Q: What does rev-vdW-DF2 give for tetragonal FeZnSe$_{2}$ in P$\bar{4}$m2, No. 115 (ε = +2% along [001], all other strain components zero)?
A: The mean NN distance is 2.484 Å, the shortest bond length from Se to its first coordination sphere is 2.484 Å and the distance from selenium to the furthest atom in its first coordination sphere is 2.484 Å.

Task: estimate the DFT (PBE) result for YScO3 in P2/m (-0.5% biaxial strain in the (001) plane).
Answer: V/N 13 Å³/atom